First-principles data

Formula  Space group  Case  Functional  Remark  Result
zinc-blende ZnSe  F-43m, #216  H at an interstitial site (H_i), N↑ − N↓ equivalent to 0 μB at q = +1 and 1 μB at q = 0  DFT (r2SCAN)  one charge is never the lowest (negative U); this method missed its lab check  (0/+) CTL above the VBM 1.78 eV; (0/+) CTL below the CBM 0.10 eV
EtOH adsorbed on bare diamond(100), with symmetric dimers (2×1)  -  associative (non-dissociative) adsorption at 0.99 nm⁻²  rev-vdW-DF2//r²SCAN+rVV10  the same calculation in r2SCAN+rVV10 missed its lab check; at best metastable, as a reacted form is lower in r2SCAN+rVV10  E_ads (negative for stable adsorption) -0.39 eV
reaction of WCl4F with HF to form WCl3F2 and HCl in the gas phase  -  -  ωB97M-V//ωB97X-D3(BJ)  -  Eckart-barrier tunneling enhancement factor at the highest saddle point at 100 °C 1; Eckart-barrier tunneling enhancement factor at the highest saddle point at 200 °C 1; Eckart-barrier tunneling enhancement factor at the highest saddle point at 300 °C 1; Eckart-barrier tunneling enhancement factor at the highest saddle point at 400 °C 1
*MoO2F2 → *MoO2F + *F on NH*-precovered Mo(110), 10.7 NH* nm⁻²  -  slab cell with a surface area of 1.12 nm²  harmonic transition-state theory on rev-vdW-DF2  this method missed its lab check on clean surfaces' barriers; the barrier may be too high, as the path starts above the reactants' lowest state; the layer rearranges into a higher form than its reference, and a lower one may exist; may be too fast, as any rise to the separated fragments isn't counted  log10(s_r) at 300 °C, with s_r the reactive sticking coefficient without blocking by the layer 0.0
rutile TiO2  P42/mnm  Re on Ti's site, net spin 0 μB at charge +3 and 1 μB at charge +2  hybrid DFT (HSE06)  depends on the cell's size; such energies were too low in their lab check  vertical luminescence energy for conduction-band electron capture, initial defect charge +3 0.55 eV; E_abs for electron photoemission to the conduction band from q = +2 (vertical) 2.53 eV
Ta(CH3)3Cl2* → Ta(CH3)3Cl* + Cl* on Al-terminated Al3Ta(110) with 17.2 Al/nm² preadsorbed  -  slab cell with a surface area of 1.4 nm²  rev-vdW-DF2  this method missed its lab check on clean surfaces' barriers  E_a from the adsorbed reactant 0.32 eV; saddle-point energy with respect to the gaseous reactant -0.18 eV
β-gallium oxide  C2/m, #12  substitutional Bi impurity at the Ga site (Bi_Ga), octahedral Ga site, neutral charge state, defect concentration 1 × 10²⁰ cm⁻³, directionally averaged  HSE06 (partly with r²SCAN force constants) + T-matrix and Boltzmann transport  the same calculation in r2SCAN missed its lab check; probably a little high, from the phonon mesh  reduction in lattice thermal conductivity at room temperature 32 %; increase in inverse thermal conductivity at room temperature 30 m K/kW
monoclinic zirconia  P21/c, #14  F-Ga pair (F_O–Ga_Zr), charge 0, on the O site with 3 Zr at 2.05 to 2.16 Å, atom: Zr with 6 O at 2.04 to 2.25 Å and 1 F at 2.19 Å, 2.2 Å from the defect  DFT (r2SCAN)  -  Zr Bader charge q (ground state) 2.68 e; change in Zr Bader charge relative to the perfect crystal 0.01 e
amorphous In-Ga oxide (In:Ga = 3:1)  -  O atom (neighbours In at 2.05 Å (which has 4 O), In at 2.12 Å (6 O), In at 2.15 Å (6 O); 2.65 Å from the defect) at interstitial H (charge -1; as H on metal; nearest metals In at 2.0 Å, In at 2.1 Å, In at 2.1 Å, In at 2.4 Å and In at 4.0 Å)  HSE06 ΔSCF on r²SCAN geometries  not checked against measurements; a learned potential made the glass; usually not the lowest form at this charge; without the cell's charged background, about 0.2 eV higher per unit of positive charge  O 1s core-level shift (CLS) from the mean O binding energy in the pristine film -0.14 eV
an As vacancy with added NH near the interface of Al2O3 on As-terminated In0.5Ga0.5As(001)  -  1.1 Å into the In0.5Ga0.5As from interface 1, the upper As-terminated (001) face of In0.5Ga0.5As against Al2O3  TASK  one site in one model; one charge is only metastable; includes a wider rearrangement of the stack; the same calculation in HSE06 missed its lab check  defect transition level (+1/0) above E_V of In0.5Ga0.5As 1.45 eV; defect transition level (+1/-1) above E_V of In0.5Ga0.5As 0.96 eV
TiSi2  Fddd  randomly placed W atoms on Ti sites, 6.2 per 100 lattice sites, or 19% of the Ti sites, atoms at rest, averaged over directions  PBEsol + Kubo-Greenwood  the extrapolation to zero broadening is over 20% unsure  residual electrical resistivity 35.5 μΩ·cm; concentration-normalised residual resistivity of the defects 5.7 μΩ cm per % of sites
a-In-Zn-O (cation ratio In:Zn = 2:1)  -  In atom (neighbours O at 2.05, 2.22, 2.22, 2.23 and 2.60 Å; H at 1.88 Å; nearest metal In at 3.18 Å; 1.88 Å from the defect) at an O vacancy holding one H (charge +1; as H on metal; the missing O was bonded to 3 In and 1 Zn; nearest metals In at 2.1 Å, In at 2.2 Å, In at 2.5 Å, Zn at 2.7 Å and In at 3.6 Å)  DFT (r2SCAN)  such values missed their lab check, which had only other elements; a learned potential made the glass; includes a lasting rearrangement of the glass  quadrupole coupling constant C_Q of ¹¹⁵In -251 MHz; asymmetry parameter η of the electric field gradient tensor 0.36
reaction HiPr-amd* → iPr-amd* + H* on Al-terminated Ni2Al3(10-11)  -  HiPr-amd: N,N'-diisopropylacetamidine, iPr-amd: N,N'-diisopropylacetamidinate  r²SCAN+rVV10//rev-vdW-DF2  the same calculation in rev-vdW-DF2 missed its lab check  E_a from the adsorbed reactant 1.10 eV; saddle-point energy with respect to the gaseous reactant -1.34 eV
SrO  Fm-3m  cleavage on the (211) plane, cut between atomic planes 1.05 Å apart, with Sr and O outermost on both sides  DFT (r2SCAN)  -  normal traction T_n at rigid opening δ = 0.15 Å 8.83 GPa; normal traction T_n at rigid opening δ = 0.3 Å 15.0 GPa; normal traction T_n at rigid opening δ = 0.45 Å 19.2 GPa; normal traction T_n at rigid opening δ = 0.6 Å 21.6 GPa; normal traction T_n at rigid opening δ = 0.8 Å 23.0 GPa; normal traction T_n at rigid opening δ = 0.87 Å 23.1 GPa
carbon on the oxygen site with added hydrogen near the interface of a-Al2O3 on a-In3GaZn2O8  -  5.3 Å into the a-In3GaZn2O8 from interface 1  DFT (r2SCAN)  one site in one model; shallow levels aren't counted; the passivant doesn't stay bonded at the defect; includes a wider rearrangement of the stack; its depth differs with its charge  charge state stable throughout the band gap of amorphous In3GaZn2O8 7 e
tetragonal PbTiO3  P4mm  Er on Ti's site, in the growth that favours it most, with chemical potentials relative to the elements of -8.08 eV for Er and -8.05 eV for Ti  r²SCAN with HSE06 band edges  the guest's 4f shell is frozen; not checked against measurements  E_f(q = -1, E_F = E_VBM) 1.94 eV; formation energy with the Fermi level at midgap 0.41 eV